DFT results

When Sn on Sb's site in zinc-blende InSb (space group F-43m) (in the growth that favours it most, with chemical potentials relative to the elements of 0 eV for Sn and -0.41 eV for Sb) is calculated with r2SCAN+rVV10 with HSE06 band edges (remark: an unsure finite-size correction; not checked against measurements), the formation energy with Fermi level at valence band top (charge 0) is 0.64 eV, the formation energy with Fermi level at valence band top (charge -1) is 0.71 eV and the formation energy with Fermi level in mid gap is 0.53 eV.

We ran r2SCAN with HSE06 band edges on the Ta_i defect in wurtzite GaN (under the most favourable growth conditions for the dopant, Δμ_Ta = -1.4 eV relative to the elemental phase) (remark: a lower state may be missing; an unsure finite-size correction; the guest may have taken a host atom's site; not checked against measurements) and found that its formation energy with Fermi level at valence band top (charge +4) is 1.78 eV, its formation energy with Fermi level at valence band top (charge +3) is 2.57 eV and its formation energy with Fermi level in mid gap is 7.39 eV.

We ran r2SCAN with HSE06 band edges + a hydrogenic model with r2SCAN's band mass on the Si_O defect in anatase (TiO2) (dopant-favourable growth limit, (Δμ_Si, Δμ_O) = (-1.08, -3.99) eV with respect to the elements) (remark: not checked against measurements) and found that its formation energy with Fermi level at valence band top (charge +3) is -8.54 eV, its formation energy with Fermi level at valence band top (charge +2) is -4.95 eV, its formation energy with Fermi level at valence band top (charge +1) is -1.33 eV and its formation energy with Fermi level at valence band top (charge 0) is 2.29 eV.

We ran r2SCAN with HSE06 band edges on the O_N defect in Al3YN4 (space group Cm) (ordered alloy, lattice site 2a, coordination shell Al ×2, Y ×2 at avg. 1.99 Å, best-case growth for forming this defect, Δμ(O) = -5.49 eV, Δμ(N) = -2.46 eV w.r.t. the pure elements) (remark: a lower state may be missing; the host itself is unstable; the chemical potentials are unsure; not checked against measurements) and found that its formation energy with Fermi level at valence band top (charge +1) is -2.52 eV, its formation energy with Fermi level at valence band top (charge -1) is 4.62 eV and its formation energy with Fermi level in mid gap is -0.66 eV.

We ran r2SCAN with HSE06 band edges on interstitial Ti in MgO (space group Fm-3m) (in the growth that favours it most, with chemical potentials relative to the elements of -0.07 eV for Ti) (remark: a lower state may be missing; the guest may have taken a host atom's site; an unsure finite-size correction; not checked against measurements) and found that its formation energy with Fermi level at valence band top (charge +4) is -4.83 eV.

When interstitial Al in ZrO2 (space group P42/nmc) (in the growth that favours it most, with chemical potentials relative to the elements of -0.51 eV for Al) is calculated with r2SCAN with HSE06 band edges + a polaron self-interaction correction (remark: a lower state may be missing; not checked against measurements), the formation energy with Fermi level at valence band top (charge +2) is -4.78 eV.

We ran r2SCAN with HSE06 band edges on the Mo_Sc defect in Al7ScN8 (space group Cm) (ordered alloy, under the most favorable growth conditions for the defect, Δμ_Mo = -0.07 eV and Δμ_Sc = -3.33 eV relative to the elemental phases) (remark: the host itself is unstable; the chemical potentials are unsure; an unsure finite-size correction; not checked against measurements) and found that its formation energy with Fermi level at valence band top (charge +3) is -5.45 eV and its formation energy with Fermi level at valence band top (charge -3) is 18.01 eV.

We ran r2SCAN with HSE06 band edges on the B_O defect in ferroelectric orthorhombic HfO2 (4a site with 3 Hf and 1 O neighbours averaging 2.21 Å, best-case growth for this defect, Δμ_B = -1.57 eV and Δμ_O = -5.64 eV referenced to the elemental phases) (remark: not checked against measurements) and found that its formation energy with Fermi level at valence band top (charge +4) is -9.00 eV, its formation energy with Fermi level at valence band top (charge +3) is -6.08 eV, its formation energy with Fermi level at valence band top (charge +2) is -2.46 eV, its formation energy with Fermi level at valence band top (charge +1) is 1.41 eV, its formation energy with Fermi level at valence band top (charge 0) is 5.34 eV and its formation energy with Fermi level at valence band top (charge -1) is 9.53 eV.

When the Si_i defect in ferroelectric TaLiO3 (under the most favourable growth conditions for the dopant, Δμ_Si = -0.76 eV relative to the elemental phase) is calculated with r2SCAN with HSE06 band edges (remark: a lower state may be missing; the guest may have taken a host atom's site; not checked against measurements), the formation energy with Fermi level at valence band top (charge +4) is -13.83 eV and the formation energy with Fermi level in mid gap is -2.96 eV.

We ran r2SCAN with HSE06 band edges on the P_i defect in sapphire (Al2O3) (under the most favourable growth conditions for the dopant, Δμ_P = 0 eV relative to the elemental phase) (remark: a lower state may be missing; not converged with the cell's size; an unsure finite-size correction; not checked against measurements) and found that its formation energy with Fermi level at valence band top (charge +5) is -8.35 eV, its formation energy with Fermi level at valence band top (charge +4) is -6.91 eV, its formation energy with Fermi level at valence band top (charge +3) is -4.63 eV and its formation energy with Fermi level in mid gap is 7.53 eV.

When the La_Si defect in α-Si3N4 (Wyckoff 6c, CN = 4 (N), d_avg = 1.74 Å, growth conditions minimizing the formation energy, with μ_La − μ_La(element) = -3.27 eV and μ_Si − μ_Si(element) = -1.6 eV) is calculated with r2SCAN with HSE06 band edges + a polaron self-interaction correction (remark: not converged with the cell's size; not checked against measurements), the formation energy with Fermi level at valence band top (charge 0) is 4.94 eV.

We ran r2SCAN with HSE06 band edges on the Mg_i defect in bixbyite Sc2O3 (under the most favourable growth conditions for the dopant, Δμ_Mg = 0 eV relative to the elemental phase) (remark: a lower state may be missing; not checked against measurements) and found that its formation energy with Fermi level at valence band top (charge +2) is -5.76 eV, its formation energy with Fermi level at valence band top (charge +1) is -1.13 eV, its formation energy with Fermi level at valence band top (charge 0) is 3.84 eV and its formation energy with Fermi level in mid gap is -0.07 eV.